{"formula": "PtRb2I5", "sg": "Cmmm, No. 65", "xc": "r2SCAN+rVV10", "interband part of Im ε(ω) at a photon energy of 0.5 eV": 0.21, "interband part of Im ε(ω) at a photon energy of 0.75 eV": 0.09, "interband part of Im ε(ω) at a photon energy of 1 eV": 0.07, "interband part of Im ε(ω) at a photon energy of 1.25 eV": 0.13, "interband part of Im ε(ω) at a photon energy of 1.5 eV": 0.35, "interband part of Im ε(ω) at a photon energy of 2 eV": 2.8}
{"formula": "UCoGe", "sg": "P63/mmc", "xc": "r²SCAN", "interband part of Im ε(ω) at a photon energy of 0.5 eV": 19, "interband part of Im ε(ω) at a photon energy of 0.75 eV": 20, "interband part of Im ε(ω) at a photon energy of 1 eV": 34, "interband part of Im ε(ω) at a photon energy of 1.25 eV": 34, "interband part of Im ε(ω) at a photon energy of 1.5 eV": 27, "interband part of Im ε(ω) at a photon energy of 2 eV": 28}
{"formula": "Zn3Pt2La", "sg": "P6/mmm, No. 191", "xc": "r²SCAN", "interband part of Im ε(ω) at a photon energy of 0.5 eV": 69, "interband part of Im ε(ω) at a photon energy of 0.75 eV": 40, "interband part of Im ε(ω) at a photon energy of 1 eV": 32, "interband part of Im ε(ω) at a photon energy of 1.25 eV": 19, "interband part of Im ε(ω) at a photon energy of 1.5 eV": 12, "interband part of Im ε(ω) at a photon energy of 2 eV": 9.2}
{"formula": "Y4MgAl3", "sg": "P4/mmm", "xc": "r²SCAN", "interband part of Im ε(ω) at a photon energy of 3 eV": 14, "interband part of Im ε(ω) at a photon energy of 5 eV": 4.0}
{"formula": "Bi4Ba3", "sg": "Cmcm, No. 63", "xc": "r2SCAN+rVV10", "interband part of Im ε(ω) at a photon energy of 3 eV": 11, "interband part of Im ε(ω) at a photon energy of 5 eV": 6.3}
{"formula": "Al5CuRhLa", "sg": "Imm2, No. 44", "xc": "r²SCAN", "interband part of Im ε(ω) at a photon energy of 3 eV": 13, "interband part of Im ε(ω) at a photon energy of 5 eV": 8.4}
{"formula": "PdNi2Ti", "sg": "P4/mmm, No. 123", "xc": "r²SCAN", "interband part of Im ε(ω) at a photon energy of 3 eV": 26, "interband part of Im ε(ω) at a photon energy of 5 eV": 7.8}
{"formula": "Bi6Pd6Ca", "sg": "Immm, No. 71", "xc": "r²SCAN", "interband part of Im ε(ω) at a photon energy of 3 eV": 12, "interband part of Im ε(ω) at a photon energy of 5 eV": 7.5}
{"formula": "Ta8Mn", "sg": "I4/mmm", "xc": "r²SCAN", "interband part of Im ε(ω) at a photon energy of 3 eV": 16, "interband part of Im ε(ω) at a photon energy of 5 eV": 14}
{"formula": "CuRh5Sc2B2", "sg": "P4/mbm, No. 127", "xc": "r²SCAN", "interband part of Im ε(ω) at a photon energy of 0.5 eV": 62, "interband part of Im ε(ω) at a photon energy of 0.75 eV": 31, "interband part of Im ε(ω) at a photon energy of 1 eV": 14, "interband part of Im ε(ω) at a photon energy of 1.25 eV": 21, "interband part of Im ε(ω) at a photon energy of 1.5 eV": 32, "interband part of Im ε(ω) at a photon energy of 2 eV": 23}
{"formula": "Sc4Pt3Al16", "sg": "P4/mmm", "xc": "r²SCAN", "interband part of Im ε(ω) at a photon energy of 3 eV": 18, "interband part of Im ε(ω) at a photon energy of 5 eV": 8.9}
{"formula": "Ni2Ge", "sg": "P4/nmm, No. 129", "xc": "r²SCAN", "interband part of Im ε(ω) at a photon energy of 3 eV": 9.2, "interband part of Im ε(ω) at a photon energy of 5 eV": 9.2}
{"formula": "SnGaPd3", "sg": "P2_1/m, No. 11", "xc": "r²SCAN", "interband part of Im ε(ω) at a photon energy of 0.5 eV": 57, "interband part of Im ε(ω) at a photon energy of 0.75 eV": 41, "interband part of Im ε(ω) at a photon energy of 1 eV": 42, "interband part of Im ε(ω) at a photon energy of 1.25 eV": 28, "interband part of Im ε(ω) at a photon energy of 1.5 eV": 23, "interband part of Im ε(ω) at a photon energy of 2 eV": 16}
{"formula": "AuAg3Sr2Sb4", "sg": "P-4m2, No. 115", "xc": "r2SCAN+rVV10", "interband part of Im ε(ω) at a photon energy of 3 eV": 15, "interband part of Im ε(ω) at a photon energy of 5 eV": 6.0}
{"formula": "NiCaAs", "sg": "P-6m2, No. 187", "xc": "r²SCAN", "interband part of Im ε(ω) at a photon energy of 0.5 eV": 0.59, "interband part of Im ε(ω) at a photon energy of 0.75 eV": 32, "interband part of Im ε(ω) at a photon energy of 1 eV": 13, "interband part of Im ε(ω) at a photon energy of 1.25 eV": 8.9, "interband part of Im ε(ω) at a photon energy of 1.5 eV": 7.8, "interband part of Im ε(ω) at a photon energy of 2 eV": 6.5}
{"formula": "NdMo6S8", "sg": "R-3", "xc": "r²SCAN", "interband part of Im ε(ω) at a photon energy of 3 eV": 14, "interband part of Im ε(ω) at a photon energy of 5 eV": 11}